First-principles data

DFT (LDA) predicts that the (001) facet of B1 ClK (9.4 Å slab) has a γ_surf of 0.19 J/m2. As measured, the (001) surface of ClK (Fm-3m) has a surface energy of 0.11 J/m² ((001) face, extrapolated to 0 K, cleavage or contact angle). PBE+D3(BJ) predicts that I2La2P (P-3m1) has an a-axis lattice constant of 4.277 Å, a lattice parameter c of 10.80 Å, a crystal density of 5.459 g/cm³, a mean distance to the closest neighbouring atom of 3.072 Å and an average interlayer spacing of 10.80 Å. DFT-PBE gives the (100) surface of orthorhombic NiGe (Pnma) (5.4 Å film) a density of states N(E) averaged over approximately EF ± 0.2 eV of 0.681 states/eV per atom. rigid-ion Morse (force field) gives the (100) facet of CoMgO2 (Pmn21) (9.8 Å slab) (remark: not the ground state) a γ_surf of 1.24 J/m2. HSE06@PBE gives an atomically thin sheet of BiSbTe3 (P21/m) (1 monolayer) a CBM depth below vacuum of 4.03 eV. DFT-PBE gives the (110) surface of InAl3 (Pmmm) (9.6 Å film) a γ_surf of 0.49 J/m2. DFT (LDA) gives phosphorus at the oxygen position (P_{O}) (next to 1 W) in MoO6W (P4mm) (4.17% P doping, +1.5% biaxial strain in the (001) plane) (remark: doubtful: the moment doesn't fit the electron count, so bands are partly filled on this k-mesh) a total spin magnetic moment of the cell of 2.041 μ_B and a maximum atom-resolved spin moment of 0.550 μ_B. DFT-PBEsol predicts that MoO6SnSr (P312) has an a-axis lattice constant of 5.335 Å and a lattice parameter c of 5.236 Å. PET-OMat-S (machine-learned potential) gives the (11-20) facet of Al2NP (R3m) (7.0 Å slab) a γ_surf of 0.49 J/m2. DFT-PBEsol predicts that the (11-20) surface of VMoN2 (P-6m2) (8.5 Å film) has a density of states N(E) averaged over approximately EF ± 0.2 eV of 0.577 states/eV per atom. DFT-PBE predicts that the (001) surface of β-FeB (Pnma) (4.0 Å film) has a work function φ of 4.76 eV. Experiment gives FeB (Pnma) a work function of 3.6 eV. DFT-PBE predicts that the (11-20) facet of CdMg2S4Zn (P3m1) (6.0 Å slab) has a CBM depth below vacuum of 3.54 eV.